First-principles data

[optB88-vdW] RuNiSi (space group P4/nmm), lattice fixed to that of PtNiSi: electronic DOS in a window of about ±0.2 eV centered on the Fermi energy = 1.134 states/eV per atom, electron spin polarization in an energy window around EF = -22.21 %, maximum spin magnetic moment on a single atom = 0.621 Bohr magnetons
[DFT (LDA)] HfTiRuNi (space group P4mm): electronic DOS in a window of about ±0.2 eV centered on the Fermi energy = 0.841 states/eV per atom, ⟨vF⟩ = 3.247 10⁵ m/s
[MGGAC] MgYCu2 (space group P6_3/mmc), at 20 GPa: electronic DOS in a window of about ±0.2 eV centered on the Fermi energy = 0.672 states/eV per atom
[DFT-PBEsol] YCoGe (space group P63/mmc): electronic DOS in a window of about ±0.2 eV centered on the Fermi energy = 0.893 states/eV per atom, Voigt–Reuss–Hill shear modulus = 41.70 GPa, Young's modulus E in the Hill approximation = 110.8 GPa, C11 = 202.8 GPa, C12 = 115.3 GPa, C13 = 92.04 GPa
[DFT-r2SCAN] CN (space group P-6m2): electronic DOS in a window of about ±0.2 eV centered on the Fermi energy = 0.158 states/eV per atom, ⟨vF⟩ = 12.89 10⁵ m/s, ΔE relative to Pnnm = 3031 meV per atom
[r²SCAN+rVV10] NbRe2Se2Te4 (space group P3m1): electronic DOS in a window of about ±0.2 eV centered on the Fermi energy = 0.525 states/eV per atom, electron spin polarization in an energy window around EF = 17.84 %, maximum spin magnetic moment on a single atom = 0.891 Bohr magnetons
[DFT-PBEsol] AgSnBi2Te4 (space group P2/m), at 2 GPa (remark: doubtful): electronic DOS in a window of about ±0.2 eV centered on the Fermi energy = 0.566 states/eV per atom
[WC] NiAuCo3In (space group P-6m2): electronic DOS in a window of about ±0.2 eV centered on the Fermi energy = 1.279 states/eV per atom, electron spin polarization in an energy window around EF = -68.12 %, maximum spin magnetic moment on a single atom = 1.708 Bohr magnetons
[vdW-DF3-opt2] Ta2SnS4Se2 (space group P3m1): electronic DOS in a window of about ±0.2 eV centered on the Fermi energy = 0.778 states/eV per atom
[DFT-PBEsol] Rb2HgF6 (space group Fm-3m), +1.6% uniaxial strain parallel to [001] (remark: doubtful: the average over energy may be far from the value at the Fermi level itself, and can even change the other way): electronic DOS in a window of about ±0.2 eV centered on the Fermi energy = 0.969 states/eV per atom
[DFT (LDA)] CuGe4Se3Te2 (space group I4mm), at 3 GPa: electronic DOS in a window of about ±0.2 eV centered on the Fermi energy = 0.396 states/eV per atom
[r²SCAN+rVV10] Lu3PdNi2 (space group P4/mmm), lattice fixed to that of Sc3PdNi2: electronic DOS in a window of about ±0.2 eV centered on the Fermi energy = 0.490 states/eV per atom
[DFT-PBEsol] manganese monoboride (space group Cmcm), (001) plane strained biaxially by +3%: electronic DOS in a window of about ±0.2 eV centered on the Fermi energy = 0.584 states/eV per atom, ⟨vF⟩ = 2.805 10⁵ m/s, electron spin polarization in an energy window around EF = 19.10 %, maximum spin magnetic moment on a single atom = 1.700 Bohr magnetons, total energy per atom referenced to zero strain = 22.75 meV per atom, mean in-plane normal stress in the tension-positive convention = 14.63 GPa
[SCAN] SrIrNiBiSb (space group P4/nmm): electronic DOS in a window of about ±0.2 eV centered on the Fermi energy = 0.690 states/eV per atom
[v2-sregTM] ScHfIn (space group P4/nmm): electronic DOS in a window of about ±0.2 eV centered on the Fermi energy = 0.872 states/eV per atom
[DFT-r2SCAN] Mn4CoAl5 (space group P4/mmm), -0.5% biaxial strain in the (001) plane: electronic DOS in a window of about ±0.2 eV centered on the Fermi energy = 0.456 states/eV per atom, electron spin polarization in an energy window around EF = -35.09 %, maximum spin magnetic moment on a single atom = 2.831 Bohr magnetons, total energy per atom referenced to zero strain = 0.487 meV per atom, mean in-plane normal stress in the tension-positive convention = -1.032 GPa
[M06-SX] Pd3In2 (space group P-3m1): electronic DOS in a window of about ±0.2 eV centered on the Fermi energy = 0.317 states/eV per atom
[DFT-PBEsol] Mo4Se3 (space group R-3m): electronic DOS in a window of about ±0.2 eV centered on the Fermi energy = 0.613 states/eV per atom
[DFT-PBEsol] Y4Co3Pt (space group P4/mmm): electronic DOS in a window of about ±0.2 eV centered on the Fermi energy = 0.494 states/eV per atom, electron spin polarization in an energy window around EF = 5.76 %, maximum spin magnetic moment on a single atom = 0.729 Bohr magnetons
[DFT-r2SCAN] Pb4Ge3Sn (space group Cmm2), (100) plane strained biaxially by +3%: electronic DOS in a window of about ±0.2 eV centered on the Fermi energy = 0.305 states/eV per atom, mean in-plane normal stress in the tension-positive convention = 1.136 GPa
[DFT-PBEsol] Cd2Sn2SeS3 (space group I4/mmm): electronic DOS in a window of about ±0.2 eV centered on the Fermi energy = 0.191 states/eV per atom
[HSE12s+SOC] HfNb3C2P2 (space group P3m1): electronic DOS in a window of about ±0.2 eV centered on the Fermi energy = 0.217 states/eV per atom
[DFT-r2SCAN] ScFe3B2 (space group P6/mmm): electronic DOS in a window of about ±0.2 eV centered on the Fermi energy = 0.474 states/eV per atom, electron spin polarization in an energy window around EF = -51.80 %, maximum spin magnetic moment on a single atom = 1.929 Bohr magnetons
[r²SCAN+rVV10] MoTaS2Se2 (space group P-6m2), (0001) plane strained biaxially by +1.6%: electronic DOS in a window of about ±0.2 eV centered on the Fermi energy = 0.455 states/eV per atom
[revTPSS] Ti6PdPt (space group Pm-3): electronic DOS in a window of about ±0.2 eV centered on the Fermi energy = 1.262 states/eV per atom
[MVS] Co2WSi2 (space group I4/mmm): electronic DOS in a window of about ±0.2 eV centered on the Fermi energy = 0.761 states/eV per atom
[PBEsol+SOC] CaFe2Si2 (space group I4/mmm), -3% uniaxial strain along [001], other dimensions held: electronic DOS in a window of about ±0.2 eV centered on the Fermi energy = 0.891 states/eV per atom, maximum spin magnetic moment on a single atom = 0.529 Bohr magnetons, max. abs. orbital moment on a single atom = 0.015 Bohr magnetons
[DFT-PBEsol] Sc3S (space group Cmcm), +3% uniaxial strain parallel to [010]: electronic DOS in a window of about ±0.2 eV centered on the Fermi energy = 0.945 states/eV per atom, total energy per atom referenced to zero strain = 4.019 meV per atom, uniaxial tensile stress (negative in compression) = 2.293 GPa
[DFT (LDA)] HfAg3 (space group P4/nmm), lattice fixed to that of TiAg3: electronic DOS in a window of about ±0.2 eV centered on the Fermi energy = 0.411 states/eV per atom
[OFR2] MnCo2Pb (space group Fm-3m): electronic DOS in a window of about ±0.2 eV centered on the Fermi energy = 0.405 states/eV per atom, ⟨vF⟩ = 5.087 10⁵ m/s, electron spin polarization in an energy window around EF = 46.04 %, maximum spin magnetic moment on a single atom = 3.340 Bohr magnetons
[rev-vdW-DF2] TaVS2Se2 (space group R3m): electronic DOS in a window of about ±0.2 eV centered on the Fermi energy = 0.682 states/eV per atom, electron spin polarization in an energy window around EF = -25.70 %, maximum spin magnetic moment on a single atom = 0.742 Bohr magnetons
[DFT-HSE06] Ti4MoGeSi2 (space group Imm2): electronic DOS in a window of about ±0.2 eV centered on the Fermi energy = 0.454 states/eV per atom